Calculated properties

compound; system; method; remark; result
bare Cu(111); "(cyclopentadienyl)tris(dimethylamido)hafnium adsorbed on a full inhibitor layer of thiophene (bound by thiophene → C4H3S* + ½ H2; 4.7 per nm²), 1.48 nm² cell, gas at 10 Pa"; transition-state theory on optB88-vdW//r2SCAN+rVV10; "not checked against measurements; with estimated vibrations"; log10 of the equilibrium fractional coverage by the intact molecule, ignoring reactions (250 °C) -8.2
amorphous HfO2 with 6.7 OH/nm²; "reaction O-H* + ZrCl4 → O-ZrCl3* + HCl at a full inhibitor layer of butanethiol (bound by BuSH + OH* → C4H9S* + H2O; 3.3 per nm²), less one molecule per cell,, surface cell area 1.19 nm², p = 10 Pa"; transition-state theory on rev-vdW-DF2//r2SCAN+rVV10; "not checked against measurements; an unconfirmed saddle; one patch of a glass that a learned potential made; the separated products may be too high; with estimated vibrations"; "log10 of the net rate per site in s⁻¹, ignoring competing reactions (150 °C) 2.3; log10 of the net rate per site in s⁻¹, ignoring competing reactions (250 °C) 3.6; log10 of the net rate per site in s⁻¹, ignoring competing reactions (350 °C) 2.9"
bare W(110) slab; "H2 adsorbed on a full inhibitor layer of octylphosphonic acid (bound by OctPO3H2 → PC8H18O3* + ½ H2; 5.4 per nm²), 1.48 nm² periodic slab model"; r2SCAN+rVV10; this method missed its lab check on layers' densities and losses; molecular adsorption energy (negative if bound) -0.24 eV
amorphous SiO2 with 4.1 OH/nm²; "reaction Ru(tmm)(CO)3 → Ru(tmm)(CO)2* + CO (Ru(tmm)(CO)3 = tricarbonyl(trimethylenemethane)ruthenium) at a full inhibitor layer of (dimethylamino)dimethyl(3,3,3-trifluoropropyl)silane (bound by SiMe2(C2H4CF3)(NMe2) + H* → SiC5H10F3* + C2H7N; 2.1 per nm²), less one molecule per cell,, 1.45 nm² periodic slab model"; r2SCAN+rVV10; "one patch of a glass that a learned potential made; the slab has a lower form"; "Bader charge of the reacting O atom at the transition state -1.46 e; Bader charge of the reacting Ru atom at the transition state 0.88 e; Bader charge of the reacting C atom at the transition state 1.15 e"
bare Ru(0001) slab; "reaction [C4H11O3Si]H* + HfCp(NMe2)3 → [C4H11O3Si]Hf(C5H5)(NMe2)2* + HNMe2 (HfCp(NMe2)3 = (cyclopentadienyl)tris(dimethylamido)hafnium) at a full inhibitor layer of butyltrihydroxysilane (bound by Si(nBu)(OH)3 → SiC4H11O3* + ½ H2; 5.1 per nm²), 1.57 nm² periodic slab model"; optB88-vdW//r2SCAN+rVV10; "not checked against measurements; from a constrained structure, not a true saddle"; "transition-state energy (relative to the separated reactants) 3.31 eV; activation barrier (from the adsorbed state) 4.26 eV"
clean TiN(100); reaction Hf(MeCp)2Me2 → Hf(MeCp)2Me* + Me* (Hf(MeCp)2Me2 = dimethylbis(methylcyclopentadienyl)hafnium), 1.78 nm² periodic slab model; optB88-vdW//r2SCAN+rVV10; not checked against measurements; reaction energy (from the separated reactants to the adsorbed products, with the surface annealed) -0.79 eV
amorphous Al2O3 with 7.2 OH/nm²; "reaction Mo(CO)6 → Mo(CO)5* + CO at a full inhibitor layer of octylphosphonic acid (bound by OctPO3H2 → OctPO3H2*; 4.5 per nm²), 1.11 nm² periodic slab model"; HSE06-D3(BJ)//r2SCAN+rVV10; "not checked against measurements; a structure isn't fully relaxed; from a constrained structure, not a true saddle; one patch of a glass that a learned potential made; the reference layer relaxed to a lower form; the slab has a lower form"; "transition-state energy (relative to the separated reactants) 6.58 eV; activation barrier (from the adsorbed state) 7.12 eV"
Mo native oxide, modeled as a-MoO3 with 4.1 OH/nm²; "tricarbonyl(trimethylenemethane)ruthenium adsorbed on a full inhibitor layer of bis(dimethylamino)dimethylsilane (bound by SiMe2(NMe2)2 + H* → SiC4H12N* + C2H7N; 2.0 per nm²), less one molecule per cell,, surface cell area 1.46 nm², p = 10 Pa"; transition-state theory on rev-vdW-DF2//r2SCAN+rVV10; "not checked against measurements; one patch of a glass that a learned potential made; the reference layer relaxed to a lower form; with estimated vibrations"; log10 of the equilibrium fractional coverage by the intact molecule, ignoring reactions (250 °C) -7.0
bare Pt(111); reaction Ru(EtCp)(NC4H4) → Ru(NC4H4)* + EtCp* (Ru(EtCp)(NC4H4) = (ethylcyclopentadienyl)(pyrrolyl)ruthenium), 1.07 nm² cell; RPBE//r2SCAN+rVV10; "not checked against measurements; its electronic state is in doubt"; reaction energy (from the separated reactants to the adsorbed products) 0.36 eV
amorphous Si3N4 with 4.3 NH2 and 4.3 NH per 100 Å² of surface; "H2O adsorbed on a full inhibitor layer of butyltrihydroxysilane (bound by Si(nBu)(OH)3 + NH2* → SiC4H11O3* + NH3; 3.4 per nm²), 1.16 nm² periodic slab model"; transition-state theory on HSE06-D3(BJ)//r2SCAN+rVV10; "r2SCAN+rVV10 missed its lab check on layers' densities and losses; one patch of a glass that a learned potential made; the slab has a lower form"; "Arrhenius activation energy of molecular desorption (250 °C) 0.38 eV; log10 of the rate constant of molecular desorption in s⁻¹ (150 °C) 12.0; log10 of the rate constant of molecular desorption in s⁻¹ (250 °C) 12.8"
amorphous TiO2 with 4.1 OH/nm²; "reaction O-[C3H9Si]* + TiCl4 → O-TiCl3* + [C3H9Si]Cl at a full inhibitor layer of (dimethylamino)trimethylsilane (bound by SiMe3(NMe2) + H* → SiC3H9* + C2H7N; 3.4 per nm²), surface cell area 1.46 nm², p = 10 Pa"; transition-state theory on ωB97M-V//r2SCAN+rVV10; "not checked against measurements; one patch of a glass that a learned potential made; with estimated vibrations"; "log10 of the net rate per site in s⁻¹, ignoring competing reactions (150 °C) -5.6; log10 of the net rate per site in s⁻¹, ignoring competing reactions (250 °C) -4.1; log10 of the net rate per site in s⁻¹, ignoring competing reactions (350 °C) -3.6"
amorphous InGaZnO4 with 6.9 OH per nm²; bis(cyclopentadienyl)ruthenium adsorbed, 1.16 nm² cell, gas at 10 Pa; transition-state theory on r2SCAN+rVV10; "not checked against measurements; one patch of a glass that a learned potential made; the slab has a lower form"; log10 of the equilibrium fractional coverage by the intact molecule, ignoring reactions (250 °C) -3.7
bare Ir(111) slab; reaction RuCp2 → Ru(C5H5)* + C5H5* (RuCp2 = bis(cyclopentadienyl)ruthenium), 1.02 nm² periodic slab model; rev-vdW-DF2//r2SCAN+rVV10; "r2SCAN+rVV10 missed its lab check on barriers; from a constrained structure, not a true saddle"; transition-state energy (relative to the separated reactants) -0.43 eV
non-crystalline RuO2 skin on Ru(0001) carrying 3.8 OH groups per nm² (native oxide of ruthenium, modelled); "HfCl4 adsorbed on a full inhibitor layer of butanethiol (bound by BuSH + OH* → C4H9S* + H2O; 3.8 per nm²), 1.57 nm² periodic slab model"; r2SCAN+rVV10; one patch of a glass that a learned potential made; "shortest distance from the molecule's Cl to the surface's Ru 2.37 Å; shortest distance from the molecule's Hf to the surface's O 2.11 Å; height of the precursor's Hf above the undisturbed layer's top heavy atom -4.4 Å; net Bader charge of the adsorbed molecule 0.11 e"
bare Cu(111) versus amorphous SiO2 with 4.1 OH per nm²; initial uptake of tris(tert-butoxy)(hydroxy)silane with no inhibitor, precursor at 10 Pa; transition-state theory on optB88-vdW//r2SCAN+rVV10 (no better than guessing on published processes); "r2SCAN+rVV10 missed its lab check on sticking probabilities; first steps on ideal surfaces, not a film's selectivity; one patch of a glass that a learned potential made; the limits are for a further step that takes 1 s or no time; the slab has a lower form; this approach missed its lab check on selectivity"; "lower limit of log10 of the uptake rate on Cu(111) over that on SiO2 (250 °C) -2.3; lower limit of log10 of the uptake rate on Cu(111) over that on SiO2 (350 °C) 0.0; upper limit of log10 of the uptake rate on Cu(111) over that on SiO2 (250 °C) 1.6; upper limit of log10 of the uptake rate on Cu(111) over that on SiO2 (350 °C) 1.8"
bare Mo(110) slab; "reaction MoO2Cl2 → MoO2Cl* + Cl* at a full inhibitor layer of pyridine (bound by pyridine → C5H4N* + ½ H2; 4.6 per nm²), 1.54 nm² periodic slab model"; r2SCAN+rVV10; not checked against measurements; "transition-state energy (relative to the separated reactants) -0.45 eV; reaction energy (from the separated reactants to the adsorbed products) -0.99 eV"